A surface W atom (bonded to 10 W, and to C of the adsorbate; level with the adsorbate-free surface's top heavy atom; one of 2 alike) beside reacted AlMe3 (split into CH3Al (on W) and 2 × CH3 (on W)) on pristine W(110) (adsorbate coverage of 0.88 per nm²) was studied in r²SCAN on r²SCAN+rVV10 geometries (remark: other products may be lower), where its Bader charge of W (ground state) equals 0.21 e and its Bader charge of W (with the core hole, counting its charge) equals -0.38 e.